Calculated properties

With r²SCAN-D4/SMD//B3LYP-D4, we obtain for scission of the Hf–O linkage in Hf(OH)3–OZr(OH)3 (cluster representing doped or mixed HfO2) by HF in the presence of H3O⁺ in water (3 further explicit waters, etchant at 1 mol/L, its parts already together, a second alternative to the lowest path found, a path on which the metal first binds the new group) (remark: this method missed its lab check; the metal has fewer neighbors than in many solids, so may react far more easily than its film; the metal may hold too few waters; ωB97M-V's barriers on metals are below measured ones; forms with a further bridge, which can be much lower, were left out) a Gibbs energy barrier at 25 °C (largest rise from the reactants or any minimum reached first) of 55.9 kJ/mol.

Calculations on the breaking of the Hf-O bond in a cluster model of HfO2, Hf(OH)F2-OHf(OH)3, on reaction with HF2⁻ in the aqueous phase (pathway with the entering group first bound to the metal, at 1 M etchant with 3 more explicit waters) with ωB97M-V/SMD//B3LYP-D4 (remark: this method missed its lab check; the metal has fewer neighbors than in many solids, so may react far more easily than its film; the metal may hold too few waters; ωB97M-V's barriers on metals are below measured ones; forms with a further bridge, which can be much lower, were left out) yield a Gibbs energy barrier at 25 °C (largest rise from the reactants or any minimum reached first) of 58.6 kJ/mol and a log10 of the Eyring rate per bond in s⁻¹ (25 °C, 1 mol/L of etchant) of 2.5.

With ωB97M-V/C-PCM//B3LYP-D4, we obtain for Si-O bond cleavage in Si(OH)2F-OH by H2PO4⁻ in aqueous solution (1 M etchant, 3 more waters treated explicitly, associative channel) (remark: this method missed its lab check) a Gibbs energy barrier at 25 °C (largest rise from the reactants or any minimum reached first) of 34.1 kJ/mol and a log10 of the Eyring rate per bond in s⁻¹ (25 °C, 1 mol/L of etchant) of 6.8.

With ωB97M-V/C-PCM//B3LYP-D4, we obtain for the aqueous cleavage of the Ge-Ge bond of GeH(OH)2-GeH3 (a cluster model of germanium) by acid hydrolysis with H3O⁺ (3 further explicit waters, etchant at 1 mol/L, an alternative to the lowest path found, associative path) (remark: this method missed its lab check; probably too high, as the hydronium must stay beside the bond; ωB97M-V's barriers for Ge and SiGe are far above those from measured etch rates) a Gibbs energy barrier at 25 °C (largest rise from the reactants or any minimum reached first) of 212.4 kJ/mol.

Calculations on the aqueous cleavage of the Si-Si bond of SiH2(NH2)-SiH3 (a cluster model of silicon-rich nitride) by F⁻ (3 further explicit waters, etchant at 1 mol/L, associative path) with ωB97M-V/SMD//B3LYP-D4 (remark: this method missed its lab check) yield a Gibbs energy barrier at 25 °C (largest rise from the reactants or any minimum reached first) of 66.8 kJ/mol, a log10 of the Eyring rate per bond in s⁻¹ (25 °C, 1 mol/L of etchant) of 1.1 and a log10 of the second-order Eyring rate constant per bond in L mol⁻¹ s⁻¹ (25 °C, dilute limit) of 1.1.

Calculations on the aqueous cleavage of the Si-Si bond of SiH(SiH3)2-SiH3 (a cluster model of silicon) by water (no further explicit waters, etchant at 1 mol/L, direct path with no adduct) with ωB97M-V/SMD//B3LYP-D4 (remark: this method missed its lab check) yield a Gibbs energy barrier at 25 °C (largest rise from the reactants or any minimum reached first) of 180.4 kJ/mol and a log10 of the Eyring rate per bond in s⁻¹ (25 °C, in pure water) of -18.8.

Calculations on the aqueous cleavage of the In-O bond of In(OH)2(H2O)-OIn(OH)2(H2O) (a cluster model of In2O3) by H2PO4⁻ (3 further explicit waters, etchant at 1 mol/L, a path on which the metal first binds the new group) with ωB97M-V/C-PCM//B3LYP-D4 (remark: this method missed its lab check; the metal has fewer neighbors than in many solids, so may react far more easily than its film; the metal may hold too few waters; ωB97M-V's barriers on metals are below measured ones; forms with a further bridge, which can be much lower, were left out) yield a Gibbs energy barrier at 25 °C (largest rise from the reactants or any minimum reached first) of 43.0 kJ/mol and a log10 of the Eyring rate per bond in s⁻¹ (25 °C, 1 mol/L of etchant) of 5.3.

With r²SCAN-D4/SMD//B3LYP-D4, we obtain for Si–Si bond oxidation in SiH2(OH)-SiF3 (Si cluster model) by aqueous HO2⁻ (with 3 extra water molecules treated explicitly, 1 mol L⁻¹ etchant, oxidation via a multistep mechanism) (remark: this method missed its lab check; counts from a minimum that may not be reached) a Gibbs energy barrier at 25 °C (largest rise from the reactants or any minimum reached first, even off the path) of 44.1 kJ/mol and a log10 of the Eyring rate per bond in s⁻¹ (25 °C, 1 mol/L of etchant) of 5.1.

With ωB97M-V/C-PCM//B3LYP-D4, we obtain for the aqueous cleavage of the Si-O bond of SiF3-OSi(OH)3 (a cluster model of SiO2) by water (2 further explicit waters, in pure water, associative path) (remark: this method missed its lab check) a Gibbs energy barrier at 25 °C (largest rise from the reactants or any minimum reached first) of 36.1 kJ/mol and a log10 of the Eyring rate per bond in s⁻¹ (25 °C, in pure water) of 6.5.

With PBE0-D3(BJ)/SMD//B3LYP-D4, we obtain for reaction of Sn(OH)3-OSn(OH)2CH3 with OH⁻ in water breaking the Sn-O bond (cluster model of a tin-oxo resist) (hydrolytic pathway, 1 M etchant, 3 added explicit waters) (remark: this method missed its lab check; the metal has fewer neighbors than in many solids, so may react far more easily than its film; the metal may hold too few waters; ωB97M-V's barriers on metals are below measured ones; forms with a further bridge, which can be much lower, were left out) a Gibbs energy barrier at 25 °C (largest rise from the reactants or any minimum reached first) of 32.9 kJ/mol and a log10 of the Eyring rate per bond in s⁻¹ (25 °C, 1 mol/L of etchant) of 7.0.

Calculations on the aqueous cleavage of the Ge-Ge bond of GeH(GeH3)(OH)-GeH3 (a cluster model of germanium) by HF with H3O⁺ (3 further explicit waters, etchant at 1 mol/L, its parts already together, an alternative to the lowest path found, direct path with no adduct) with ωB97M-V/SMD//B3LYP-D4 (remark: this method missed its lab check; the vibrations don't confirm a saddle; ωB97M-V's barriers for Ge and SiGe are far above those from measured etch rates) yield a Gibbs energy barrier at 25 °C (largest rise from the reactants or any minimum reached first) of 151.0 kJ/mol.

Calculations on NH3-assisted H2O2 oxidation of the Si–H bond in Si(SiH3)(OH)2-H in water (Si cluster model) (3 more explicit waters, c(etchant) = 1 mol/L, etchant preassembled, oxidation in multiple steps) with r²SCAN-D4/SMD//B3LYP-D4 (remark: this method missed its lab check) yield a Gibbs energy barrier at 25 °C (largest rise from the reactants or any minimum reached first) of 41.6 kJ/mol and a log10 of the Eyring rate per bond in s⁻¹ (25 °C, 1 mol/L of preassociated etchant) of 5.5.

Calculations on the aqueous cleavage of the Si-Si bond of SiF-Si at a corner of a ten-atom cage cut from silicon and capped with H, as on a (111) face (a cluster model of silicon) by water (helped by H3PO4) (3 additional explicit water molecules, 1 M etchant, associative pathway, not the lowest path found) with ωB97M-V/C-PCM//B3LYP-D4 (remark: this method missed its lab check; rough, as a constrained structure stands in for a saddle) yield a Gibbs energy barrier at 25 °C (largest rise from the reactants or any minimum reached first) of 113.5 kJ/mol.

With r²SCAN-D4/SMD//B3LYP-D4, we obtain for the aqueous cleavage of the Si-O bond of SiF3-OAl(OH)3⁻ (a cluster model of a silicate of Al) by water (neat H₂O, 3 added explicit H₂O, associative route other than the lowest-lying one located) (remark: this method missed its lab check; the metal has fewer neighbors than in many solids, so may react far more easily than its film; the metal may hold too few waters; forms with a further bridge, which can be much lower, were left out) a Gibbs energy barrier at 25 °C (largest rise from the reactants or any minimum reached first) of 44.2 kJ/mol.

Calculations on oxidation of the Si-Si bond of a cluster-model native oxide of silicon, SiH(OSiH3)(SiH3)-SiH3, by H2O2 with added HCl in water (microsolvated by 3 additional waters, 1 M etchant with its components preassociated, oxidation in a single step) with LC-ωPBE-D3(BJ)/SMD//B3LYP-D4 (remark: this method missed its lab check) yield a Gibbs energy barrier at 25 °C (largest rise from the reactants or any minimum reached first) of 129.1 kJ/mol and a log10 of the Eyring rate per bond in s⁻¹ (25 °C, 1 mol/L of preassociated etchant) of -9.8.

With LC-ωPBE-D3(BJ)/SMD//B3LYP-D4, we obtain for the edge-site SiH2-Si bond of a Si10 cluster model of H-terminated Si(100), oxidized in water by a CH3CO3H + HF mixture (3 explicit H2O added, c(etchant) = 1 mol/L, etchant parts already associated, alternative path other than the lowest, one-step oxidation) (remark: this method missed its lab check) a Gibbs energy barrier at 25 °C (largest rise from the reactants or any minimum reached first) of 138.8 kJ/mol.

Calculations on the aqueous cleavage of the Si-O bond of Si-OH at a bridgehead of the cage Si(OSiH2O)3SiH (a cluster model of SiO2) by OH⁻ (1 M etchant, 3 more waters treated explicitly, associative channel) with PBE0-D3(BJ)/SMD//B3LYP-D4 (remark: this method missed its lab check) yield a Gibbs energy barrier at 25 °C (largest rise from the reactants or any minimum reached first) of 71.7 kJ/mol and a log10 of the Eyring rate per bond in s⁻¹ (25 °C, 1 mol/L of etchant) of 0.2.

With r²SCAN-D4/SMD//B3LYP-D4, we obtain for F⁻-induced Si–Ge bond scission in the SiGe model cluster SiF3-Ge(SiH3)3 in water (3 additional explicit water molecules, 1 M etchant, associative pathway, not the lowest path found) (remark: this method missed its lab check; rough, as a constrained structure stands in for a saddle; ωB97M-V's barriers for Ge and SiGe are far above those from measured etch rates) a Gibbs energy barrier at 25 °C (largest rise from the reactants or any minimum reached first) of 26.6 kJ/mol.

With ωB97M-V/C-PCM//B3LYP-D4, we obtain for the aqueous cleavage of the Si-O bond of Si(CH3)2-O in the ring Si(CH3)2O(SiH2O) (a cluster model of a low-k organosilicate) by water (helped by H3PO4) (1 M etchant, 3 more waters treated explicitly, associative channel) (remark: this method missed its lab check) a Gibbs energy barrier at 25 °C (largest rise from the reactants or any minimum reached first) of 56.2 kJ/mol and a log10 of the Eyring rate per bond in s⁻¹ (25 °C, 1 mol/L of etchant) of 2.9.

Calculations on acid hydrolysis of the W–O bond in the WO3 cluster model WO2(OH)-OWO2OH by aqueous H3O⁺ (hydrolytic pathway, 1 M etchant, 2 added explicit waters) with ωB97M-V/C-PCM//B3LYP-D4 (remark: this method missed its lab check; rough, as its top isn't a saddle; the metal has fewer neighbors than in many solids, so may react far more easily than its film; the metal may hold too few waters; ωB97M-V's barriers on metals are below measured ones; forms with a further bridge, which can be much lower, were left out) yield a Gibbs energy barrier at 25 °C (largest rise from the reactants or any minimum reached first) of 44.0 kJ/mol and a log10 of the Eyring rate per bond in s⁻¹ (25 °C, 1 mol/L of etchant) of 5.1.

Calculations on Si–N bond cleavage by aqueous H2PO4⁻ in the silicon nitride cluster model Si(NHSiH3)F2-NHSiH3 (3 additional explicit water molecules, 1 M etchant, associative pathway, not the lowest path found) with LC-ωPBE-D3(BJ)/SMD//B3LYP-D4 (remark: this method missed its lab check; ωB97M-V's Si-N barriers are far below those from measured etch rates) yield a Gibbs energy barrier at 25 °C (largest rise from the reactants or any minimum reached first) of 40.1 kJ/mol.

Calculations on the reaction Si(SiH3)(OH)2-SiH3 + HF (Si-Si cleavage, aqueous, Si cluster model) (1 M etchant, 4 more waters treated explicitly, associative channel) with ωB97M-V/C-PCM//B3LYP-D4 (remark: this method missed its lab check) yield a Gibbs energy barrier at 25 °C (largest rise from the reactants or any minimum reached first) of 78.9 kJ/mol and a log10 of the Eyring rate per bond in s⁻¹ (25 °C, 1 mol/L of etchant) of -1.0.

With r²SCAN-D4/SMD//B3LYP-D4, we obtain for In-N bond breaking by H3PO4(aq) in InN modeled as an In(OH)2(H2O)-NH2 cluster (extra explicit H2O: 3, etchant: 1 mol/L, path: alternative to lowest found, mechanism: metal binds incoming group first) (remark: this method missed its lab check; the metal has fewer neighbors than in many solids, so may react far more easily than its film; the metal may hold too few waters; ωB97M-V's barriers on metals are below measured ones) a Gibbs energy barrier at 25 °C (largest rise from the reactants or any minimum reached first) of 63.9 kJ/mol.

With ωB97M-V/SMD//B3LYP-D4, we obtain for the breaking of the Sc-O bond in a cluster model of Sc2O3, ScCl2(H2O)-OSc(OH)2(H2O), on reaction with OH⁻ in the aqueous phase (hydrolytic pathway, 1 M etchant, 3 added explicit waters) (remark: this method missed its lab check; the metal has fewer neighbors than in many solids, so may react far more easily than its film; the metal may hold too few waters; ωB97M-V's barriers on metals are below measured ones; forms with a further bridge, which can be much lower, were left out) a Gibbs energy barrier at 25 °C (largest rise from the reactants or any minimum reached first) of 54.2 kJ/mol and a log10 of the Eyring rate per bond in s⁻¹ (25 °C, 1 mol/L of etchant) of 3.3.